Simulation summary

compound	system	method	remark	log10 of the reactive sticking coefficient at 300 °C
the reaction MoO2Cl2* → MoOCl2* + O* on Si-terminated tetragonal MoSi2(112) precovered with 16.9 Si per nm²	1.24 nm² cell	harmonic transition-state theory on rev-vdW-DF2	this method missed its lab check on clean surfaces' barriers; the layer has a lower arrangement that the search missed; the saddle has no imaginary mode on a rigid slab; the surface itself rearranges; counts from the reactant's rearranged layer; the top may be too high, as its layer is in a higher form than the reactant's; the saddle is mainly another motion than the bond's breaking; may be too fast, as any rise to the separated fragments isn't counted; further bonds break past the saddle	0.0